Computed values

NaNi2IO6 in R-3, temperature: 300, mass of: Na, mass: 4.0
functional: Boltzmann equation in r²SCAN+U, with Na's mass set to 4
remark: without scattering by spins
lattice thermal conductivity along the b axis at 300 K (BTE, r2SCAN+U) with the atomic mass of one element modified: 18.79 W/m·K
lattice thermal conductivity along the c axis at 300 K (BTE, r2SCAN+U, one element's mass altered): 0.99 W/m·K